First-principles data

DFT-r2SCAN gives orthorhombic HfSiAs (Pnma) a bulk modulus of 129 GPa.

r2SCAN+rVV10 gives a (011) slab of orthorhombic BaAl2Te4 (Cccm) an E_vac − E_VBM of 5.77 eV.

DFT-r2SCAN predicts that the (411) surface of Pt8Cu (I4/mmm) has a surface formation energy of 1.86 J/m2.

r2SCAN+rVV10 predicts that SrAgCuGeS4 (I-4) has a cell volume per atom of 20.9 Å³/atom.